Formula	Symmetry	System	Method	Remark	Result
a free-standing (100) film of 8 cation layers cut from tetragonal (P42/nmc) Hf0.5Zr0.5O2	-	indexed on a 3.6 × 3.6 × 5.2 Å cell, Hf and Zr in alternate planes, at +3% biaxial strain, bare	r²SCAN on r²SCAN+rVV10 geometries	not checked against measurements; it may have no barrier to the lower form; only metastable	surface energy per unit area (mean of both faces, relative to the equally strained crystal) 1.72 J/m^2; E − E_bulk(monoclinic P21/c, unstrained) 670.2 meV per cation; absolute vacuum-level difference between the two surfaces 0.00 eV
freestanding (001)-oriented ZrO2 thin film 8 cation layers thick, cut from the ferroelectric orthorhombic Pca2_1 phase	-	polar axis c, with 1 × (OH⁻ added on the positive face and H⁺ added on the negative face) per 27 Å² cell	one-shot HSE06 on r²SCAN+rVV10 orbitals and geometries	not checked against measurements	surface energy per unit area (mean of both faces, relative to the crystal and free H2O at 0 K) 1.18 J/m^2; relative energy ΔE taking the bulk m-phase (P21/c) and isolated H2O at 0 K as zero 308.6 meV per cation; bulk energy difference ΔE, parent phase minus monoclinic (P21/c) phase 62.4 meV per cation
t-HfO2 (001) slab in vacuum (P42/nmc, 6 cation layers)	-	indexed on a 3.6 × 3.6 × 5.2 Å cell, with 1 × (O added as a peroxide) on each face per 25 Å² cell	PBEsol on r²SCAN+rVV10 geometries	not checked against measurements; it may have no barrier to the lower form; only metastable	surface energy per unit area (mean of both faces, relative to the crystal and free O2 at 0 K) 1.40 J/m^2; relative energy ΔE taking the bulk m-phase (P21/c) and isolated O2 at 0 K as zero 506.0 meV per cation; E_ads per O bound as peroxide (vs. bare film + O2, negative if favorable) -0.064 eV; absolute vacuum-level difference between the two surfaces 0.10 eV
unsupported MgO(210) film (NaCl structure, Fm-3m, 11 cation layers)	-	bare	LDA on r²SCAN+rVV10 geometries	not checked against measurements	surface energy per unit area (mean of both faces) 1.94 J/m^2; energy relative to the bulk rock salt (Fm-3m) phase 431.9 meV per cation; absolute vacuum-level difference between the two surfaces 0.00 eV
Al3Sc(210) surface	Pm-3m	outer planes as cut: AlSc/Al2/AlSc/Al2 at depths of 0.0/0.9/1.8/2.7 Å	r²SCAN+rVV10//rev-vdW-DF2	not checked against measurements	surface energy per unit area (at mid-range chemical potentials) 1.95 J/m^2
freestanding anatase (I41/amd) TiO2 (110) slab with 8 cation layers	-	bare	PBEsol on r²SCAN+rVV10 geometries	not checked against measurements	surface energy per unit area (mean of both faces) 1.18 J/m^2; absolute vacuum-level difference between the two surfaces 0.00 eV
unsupported slab model of β-Ga2O3(-201) built from 6 cation layers of the C2/m crystal	-	indexed on a 12.2 × 3.0 × 5.8 Å cell, 2×1 cell, with 4 H2O taken up on each face per 45 Å² cell	one-shot HSE06 on r²SCAN+rVV10 orbitals and geometries	the same calculation in r2SCAN+rVV10 missed its lab check	surface energy per unit area (mean of both faces, relative to the crystal and free H2O at 0 K) -0.60 J/m^2; integral adsorption energy per H2O, starting from the uncovered film (negative for exothermic uptake) -1.082 eV
Si2W	-	(2 2 -1) face, C11b structure, unreconstructed, vicinal to (110), second lowest-energy edge termination in PBEsol at midway chemical potentials, whose least coordinated atom is Si with 5 neighbours, stoichiometric	PBEsol	not checked against measurements	surface energy per unit area 2.67 J/m^2